With revTPSS, we obtain for interstitial H in Y3PdCu (R3) a change of the cell's net moment with one H atom added of 0.00 μB. With r2SCAN meta-GGA, we obtain for interstitial H in GeSi2N4 (I-42d) a change of the cell's net moment with one H atom added of 1 μB. Calculations on interstitial hydrogen in PrNiGa (P4/nmm, No. 129) with r2SCAN meta-GGA (remark: 4f moments left out) yield a change of the cell's net moment with one H atom added of 0.00 μB. Calculations on interstitial hydrogen in Ta2VB4 (Immm, No. 71) with r2SCAN meta-GGA yield a change of the cell's net moment with one H atom added of 0.00 μB. With r2SCAN meta-GGA, we obtain for interstitial hydrogen in Ni6PtGa (Fm-3m, No. 225) a change of the cell's net moment with one H atom added of -0.75 μB and a net moment lost on adding one H atom of 0.75 μB. Calculations on interstitial hydrogen in Ta7B2C6 (P-3m1, No. 164) with revTPSS yield a change of the cell's net moment with one H atom added of 0.00 μB. Calculations on interstitial hydrogen in W3Mo3Ge2Si10 (Cmmm, No. 65) with r2SCAN meta-GGA yield a change of the cell's net moment with one H atom added of 0.00 μB. Calculations on interstitial hydrogen in TiWC2 (R3m, No. 160) with r2SCAN meta-GGA yield a change of the cell's net moment with one H atom added of 0.00 μB. Calculations on interstitial H in HfCo2 (P63/mmc) with r2SCAN meta-GGA yield a change of the cell's net moment with one H atom added of 0.13 μB and a net moment lost on adding one H atom of -0.13 μB. With r2SCAN meta-GGA, we obtain for interstitial hydrogen in Lu2Mg7 (R3m, No. 160) a change of the cell's net moment with one H atom added of 0.00 μB. With r2SCAN meta-GGA, we obtain for interstitial hydrogen in Fe7Rh6 (R-3, No. 148) a change of the cell's net moment with one H atom added of -0.81 μB and a net moment lost on adding one H atom of 0.81 μB. Calculations on interstitial H in TaVC2 (I41/amd) with r2SCAN meta-GGA yield a change of the cell's net moment with one H atom added of 0.08 μB. Calculations on interstitial hydrogen in ScCo2P2 (I4/mmm, No. 139) with r2SCAN meta-GGA yield a change of the cell's net moment with one H atom added of 0.06 μB. Calculations on interstitial H in IrSb (P63/mmc) with r2SCAN meta-GGA yield a change of the cell's net moment with one H atom added of 0.00 μB. With r2SCAN meta-GGA, we obtain for interstitial H in Sc2GeTe (R-3m) a change of the cell's net moment with one H atom added of 0.00 μB. Calculations on interstitial H in PtCuAl4 (P4/mmm) with r2SCAN meta-GGA yield a change of the cell's net moment with one H atom added of 0.00 μB. Calculations on interstitial hydrogen in Ir4GeAs3 (Pm, No. 6) with r2SCAN meta-GGA yield a change of the cell's net moment with one H atom added of 0.00 μB. With r2SCAN meta-GGA, we obtain for interstitial hydrogen in Sc3PdCu (P4/nmm, No. 129) a change of the cell's net moment with one H atom added of 1.55 μB. With r²SCAN+rVV10, we obtain for interstitial hydrogen in Er4SbAs3 (Pm-3m, No. 221) (remark: 4f moments left out) a change of the cell's net moment with one H atom added of 0.00 μB. With r2SCAN meta-GGA, we obtain for interstitial H in AcNiGa (P4/nmm) a change of the cell's net moment with one H atom added of 0.00 μB. With r2SCAN meta-GGA, we obtain for interstitial hydrogen in LaNiGa (P4/nmm, No. 129) a change of the cell's net moment with one H atom added of 0.00 μB. Calculations on interstitial H in PtCuBe4 (F-43m) with r2SCAN meta-GGA yield a change of the cell's net moment with one H atom added of 0.00 μB. With r2SCAN meta-GGA, we obtain for interstitial hydrogen in blue gold (AuIn2) a change of the cell's net moment with one H atom added of 0.00 μB. Calculations on interstitial H in Fe3Co8Si5 (Pm-3m) with r2SCAN meta-GGA yield a change of the cell's net moment with one H atom added of -0.89 μB.